1. Fr$_3$Li$_2$F$_5$ (francium lithium fluoride) (space group Fmm2): r²SCAN energy above hull 56 meV/atom, density 6.28 g/cm³, formation energy with spin-orbit coupling -2.873 eV/atom
2. LaY$_5$Te$_6$ (lanthanum yttrium telluride) (space group C2/m): r2SCAN+rVV10 resistivity times mean free path along worst axis 16.9 ×10⁻¹⁶ Ω m²